Within vdW-DF, lead at the bismuth position (Pb_Bi) (site 2 of 3) in BaBi4Mg2Sr (space group I4mm) (substitution level 1/20) (remark: doubtful) is found to have a M_tot per cell of 0.428 μ_B and a largest local spin magnetic moment μ_spin of 0.038 μ_B. Within PBEsol+U, cobalt at the palladium position (Co_Pd) in O3PdRa (space group P63mc) (substitution level 1/6) is found to have a M_tot per cell of 5 μ_B and a largest local spin magnetic moment μ_spin of 3.127 μ_B. A neutral iodine monovacancy (V_I) (site 3 of 4) in FeI4Rb2 (space group P21) (28-site supercell) was studied in r²SCAN+rVV10, where its M_tot per cell equals 15 μ_B and its largest local spin magnetic moment μ_spin equals 3.432 μ_B. Within PBEsol, a neutral N vacancy (next to 2 Al and 2 B) in AlBN2 (space group P-4m2) (32-atom cell) (remark: doubtful) is found to have a M_tot per cell of 0.499 μ_B and a largest local spin magnetic moment μ_spin of 0.084 μ_B. Nickel at the antimony position (Ni_Sb) (next to 3 Se and 3 Te) in Sb2Se2Te (space group R3m) (substitution level 1/14) was studied in r²SCAN+rVV10 (remark: doubtful: the moment doesn't fit the electron count, so bands are partly filled on this k-mesh), where its M_tot per cell equals 1.25 μ_B and its largest local spin magnetic moment μ_spin equals 1.204 μ_B. Within PBEsol, germanium at the arsenic position (Ge_As) in monazite-type AsLaO4 (space group P21/c) (substitution level 1/4) is found to have a M_tot per cell of 1 μ_B and a largest local spin magnetic moment μ_spin of 0.318 μ_B. Rhodium at the strontium position (Rh_Sr) (17-fold site) in monoclinic O4SiSr2 (substitution level 1/8) was studied in r2SCAN, where its M_tot per cell equals 3 μ_B and its largest local spin magnetic moment μ_spin equals 2.098 μ_B. Within vdW-DF-cx, a neutral strontium monovacancy (V_Sr) in B2O6PbSr (space group R-3) (40-site supercell) is found to have a M_tot per cell of 2 μ_B and a largest local spin magnetic moment μ_spin of 0.138 μ_B. Within r2SCAN, antimony at the zirconium position (Sb_Zr) in reidite (O4SiZr) (substitution level 1/4) (remark: doubtful: the moment doesn't fit the electron count, so bands are partly filled on this k-mesh) is found to have a M_tot per cell of 0.876 μ_B and a largest local spin magnetic moment μ_spin of 0.222 μ_B. A neutral Y vacancy in YSc2In3N6 (space group P4/mmm) (48-atom cell) was studied in TASK, where its M_tot per cell equals 3 μ_B and its largest local spin magnetic moment μ_spin equals 0.343 μ_B. Within r²SCAN+rVV10, a neutral lanthanum monovacancy (V_La) in I2La2Pb (space group R-3m) (35-site supercell) is found to have a M_tot per cell of 1 μ_B and a largest local spin magnetic moment μ_spin of 0.128 μ_B. Arsenic at the sulfur position (As_S) (site 2 of 3) in CuS7SiY3 (space group P63) (substitution level 1/14) was studied in r2SCAN, where its M_tot per cell equals 1 μ_B and its largest local spin magnetic moment μ_spin equals 0.255 μ_B. Within r2SCAN, zinc at the copper position (Zn_Cu) (site 2 of 2) in BaCuSr (space group P1) (substitution level 1/12) (remark: doubtful: the moment doesn't fit the electron count, so bands are partly filled on this k-mesh) is found to have a M_tot per cell of 1.91 μ_B and a largest local spin magnetic moment μ_spin of 0.065 μ_B. Within r²SCAN+D3(BJ), a neutral V interstitial in NbVI6 (space group P-31m) (24-atom cell) is found to have a M_tot per cell of 7 μ_B and a largest local spin magnetic moment μ_spin of 2.776 μ_B. Within PBEsol+SOC, arsenic at the oxygen position (As_O) (site 4 of 4) in H4MgNa2O8S2 (space group P-1) (substitution level 1/16) is found to have a M_tot per cell of 0.995 μ_B, a largest local spin magnetic moment μ_spin of 0.317 μ_B and a maximum absolute local orbital moment of 0.015 μ_B. Within PBEsol, manganese at the silver position (Mn_Ag) in AgLiO4S (space group I-4) (substitution level 1/5) (remark: doubtful: the moment doesn't fit the electron count, so bands are partly filled on this k-mesh) is found to have a M_tot per cell of 4.761 μ_B and a largest local spin magnetic moment μ_spin of 4.267 μ_B. Within mBEEF, Mg substituting for Ge in rutile GeO2 (space group P42/mnm) (1 in 8) (remark: doubtful: the moment doesn't fit the electron count, so bands are partly filled on this k-mesh) is found to have a M_tot per cell of 1.656 μ_B and a largest local spin magnetic moment μ_spin of 0.194 μ_B. Lithium at the mercury position (Li_Hg) (site 2 of 2) in Hg2MgS4Zn (space group P3m1) (substitution level 1/8) was studied in LDA (remark: doubtful), where its M_tot per cell equals 0.493 μ_B and its largest local spin magnetic moment μ_spin equals 0.059 μ_B. A neutral rubidium monovacancy (V_Rb) in ClFRb (space group I4/mmm) (30-site supercell) was studied in SOGGA, where its M_tot per cell equals 1 μ_B and its largest local spin magnetic moment μ_spin equals 0.071 μ_B. Cadmium at the chromium position (Cd_Cr) in AuCrF6 (space group R-3) (substitution level 1/4) was studied in PBEsol+U, where its M_tot per cell equals 6 μ_B and its largest local spin magnetic moment μ_spin equals 2.232 μ_B. Zinc at the indium position (Zn_In) (site 1 of 8) in As3In8P2Sb3 (space group Cm) (substitution level 1/24) was studied in r²SCANh (remark: doubtful), where its M_tot per cell equals 0.500 μ_B and its largest local spin magnetic moment μ_spin equals 0.051 μ_B. Platinum at the germanium position (Pt_Ge) in GeS2 (space group I-42d) (substitution level 1/10) was studied in PBEsol, where its M_tot per cell equals 2 μ_B and its largest local spin magnetic moment μ_spin equals 0.525 μ_B. Scandium at the nickel position (Sc_Ni) in trirutile NiO6Ta2 (substitution level 1/4) was studied in PBEsol, where its M_tot per cell equals 5 μ_B and its largest local spin magnetic moment μ_spin equals 1.381 μ_B. Within TASK, Cr substituting for Hg in cinnabar (HgS) (space group P3221) (1 in 12) is found to have a M_tot per cell of 4 μ_B and a largest local spin magnetic moment μ_spin of 3.541 μ_B.